Simulation summary

* tetragonal Au2 Ge1 In1 Li4 (space group P-4m2, No. 115): r2SCAN, for the best-conducting or the mean polarisation (remark: above a zero of ε1 at 2.67 eV that is too damped to count) lowest plasmon energy for the electric field along the most conductive direction or averaged over directions 11.75 eV
* trigonal B2 Rh2 Ta1 (space group P31, No. 144): DFT-PBEsol V/N 11.1 Å³/atom
* MoO3 (space group Pm-3m): DFT-r2SCAN E_form -1.95 eV/atom; vs experiment: MoO3 (orthorhombic, Pnma): formation enthalpy = -745 kJ/mol (298 K)
* ThCu2P2 (space group P-3m1): DFT-r2SCAN (remark: without LO-TO splitting) highest-frequency Γ mode without LO–TO splitting 336 1/cm
* tetragonal F1 K1 S1 Sr1 (space group P4/mmm, No. 123): optB86b-vdW V/N 24.7 Å³/atom
* GaAlV2O8 (space group Cm): DFT-HSE06 theoretical smallest direct band-gap energy Eg,dir 3.87 eV
* trigonal I2 Mg9 Se8 (space group P-3m1, No. 164): DFT-r2SCAN r2SCAN electronic dielectric constant 5.43
* filled skutterudite LaRu4As12 (space group Im-3, No. 204): DFT-r2SCAN V/N 18.4 Å³/atom
* orthorhombic Cd1 Li4 Sb2 (space group Pmn21, No. 31): r2SCAN+rVV10 magnetic moment 0.00 μ_B/atom
* Sr2SnSe3 (space group Imm2): DFT-HSE06 theoretical band-gap energy 1.07 eV
* rhombohedral Co1 Ga1 O3 (space group R-3, No. 148): r2SCAN+U V/N 9.1 Å³/atom
* trigonal Cd5 Cl10 S4 Zr2 (space group P-3m1, No. 164): a calculation of effective masses (r2SCAN on HSE06+D3's structure, without spin-orbit coupling) ⟨mh*⟩ 1.50 m_e, electron density-of-states effective mass 3.11 m_e, electron effective mass in the lightest direction 0.64 m_e, splitting between the lowest and next conduction bands at the conduction band minimum 0.00 eV, density of states effective mass of holes mdh 5.29 m_e, hole effective mass in the lightest direction 1.00 m_e
* rhombohedral Hf1 N3 Zn1 Zr1 (space group R3m, No. 160): DFT-r2SCAN density 8.64 g cm⁻³, formation energy ΔEcp relative to the most competing phases 98 meV/atom, atomisation energy per atom 6.01 eV/atom, electronic DOS g(EF) 0.14 per eV per atom
* rhombohedral Cd1 O3 Se1 (space group R-3, No. 148): r2SCAN+rVV10 E_form -1.09 eV/atom; vs experiment: Cd1 O3 Se1 (phase not stated): formation enthalpy = -585.1 kJ/mol, or -1.213 eV/atom (single crystal, 298.15 K, mean for alpha and beta polymorphs, solution calorimetry)
* PbSnS2 (space group P21/m): r2SCAN, of the electrons alone birefringence Δn 0.266, refractive index n 3.475
* monoclinic Cl1 Nb1 O4 (space group P21/m, No. 11): r2SCAN+rVV10 lowest optical phonon frequency 71 1/cm, highest phonon frequency at Γ with the non-analytical term correction 979 1/cm, combined spectral width of the hyperbolic regions 673 1/cm, lowest polar phonon frequency 97 1/cm